Computed values

When Ni3GeSi(11-20) (P-6m2, no. 187) (slab thickness = 9.5 Å) is calculated with DFT (PBEsol), the surface energy is 1.80 J/m2.
When the (100) surface of SrScPd2Al (I-4m2) (4.3 Å film) is calculated with DFT (r2SCAN), the work function is 2.96 eV.
We ran SevenNet-l3i5 (machine-learned potential) on NiMnSrAs2 (I-4m2, no. 119) and found that its elastic constant C44 is 22.61 GPa, its Poisson's ratio (Hill average) is 0.337, its longitudinal speed of sound in a polycrystal is 3.501 km/s, its transverse speed of sound in a polycrystal is 1.736 km/s and its elastic Debye temperature is 216.8 K.
We ran DFT (PBEsol) on the (11-20) surface of TiAuAl (P-6m2) (4.3 Å film) and found that its work function is 4.65 eV.
When Nb2Ta2HfC5 (C2/m, no. 12) is calculated with MACE-MPA-0 (machine-learned potential) (remark: without LO-TO splitting), the top optical phonon is 643 cm-1.
We ran DFT (r2SCAN) on VCrCsCl6(11-20) (P312, no. 149) (slab thickness = 6.2 Å) and found that its ionization energy is 5.47 eV.
When Sr4Ba3(101) (I4/mmm, no. 139) (slab thickness = 9.5 Å) is calculated with hybrid DFT (HSE06), the calculated band gap is 0.00 eV.
We ran DFT (r2SCAN) on Al4CN2S (I-42m, no. 121) and found that its volume is 12.6 Å³/atom.
We ran r2SCAN+D3(BJ) on neutral antisite Se on the S sublattice (Se_{S}) (site 2 of 2) in Mo3WS4Se4 (P-6m2, no. 187) (36-atom host supercell, chemical potentials taken from the elemental phases) and found that its defect formation energy is 0.42 eV.
We ran hybrid DFT (HSE06) on a neutral N interstitial (N_{i}) in BiAgPd6 (P4/mmm, no. 123) (32-atom supercell) (remark: doubtful: the average over energy may be far from the value at the Fermi level itself, and can even change the other way) and found that its density of states within about 0.4 eV of the Fermi level is 0.355 states/eV per atom.
In the lab, BaO (Fm-3m) shows an ionisation energy of 5 eV (photoemission threshold). We ran DFT (r2SCAN) on BaO(10-10) (P6_3/mmc, no. 194) (slab thickness = 3.9 Å) and found that its ionization energy is 3.08 eV.
When orthorhombic FeBiO3(001) (slab thickness = 8.1 Å) is calculated with DFT-LDA (remark: not the ground state), the density of states within about 0.2 eV of the Fermi level is 0.473 states/eV per atom, the spin polarisation near the Fermi level is -66.11 % and the largest spin moment on one atom is 3.538 μB.
We ran DFT (r2SCAN) on AgY5Se3S (Cm, no. 8) and found that its mean distance from Se to its 6 nearest neighbours is 2.899 Å and its mean distance from S to its 6 nearest neighbours is 2.807 Å.
When Co on the Mn site (Co_{Mn}) in CrB-type MnB (on 1 of 12 sublattice sites) is calculated with DFT (r2SCAN), the density of states within about 0.4 eV of the Fermi level is 0.371 states/eV per atom, the spin polarisation near the Fermi level is -0.05 %, the net spin moment of the cell is 25.09 μB and the largest spin moment on one atom is 2.432 μB.
When Nb on the Ti site (Nb_{Ti}) in Pt6TiMg (P4/mmm, no. 123) (on 1 of 4 sublattice sites) is calculated with DFT (r2SCAN), the lattice constant a is 3.932 Å, the lattice constant c is 7.837 Å, the mean distance from the doped site to its 12 nearest neighbours is 2.765 Å and the change in volume per atom is 0.571 %.
When FeMn5Ni6 (C2/m, no. 12) is calculated with hybrid DFT (HSE06), the net moment is 2.16 μB/atom.